{"compound": "rhombohedral MgAlGaHfO6", "space_group": "R3", "method": "r²SCAN", "formation energy [eV per atom]": -3.09}